the third transition state in the aqueous cleavage of the Si-Si bond of SiF2-Si on an edge of a ten-atom cage cut from silicon and capped with H, as on a (100) face (a cluster model of silicon) by OH⁻ with N(CH3)4⁺, 3 further explicit waters, etchant at 1 mol/L, its parts already together, associative path; at this point: H transfer; B3LYP-D4/C-PCM; silicon–silicon separation along the bond to the leaving group: 4.185 angstrom; imaginary-mode frequency ν_i (magnitude): 683 cm-1
TS2 for the aqueous H2O2 oxidation of the Si-Si bond in the Si(SiH3)F2-SiH3 silicon cluster, 1 further explicit water, etchant at 1 mol/L, multistep oxidation; at this point: H transfer; B3LYP-D4/C-PCM; silicon–silicon separation along the bond to the leaving group: 2.354 angstrom; imaginary-mode frequency ν_i (magnitude): 370 cm-1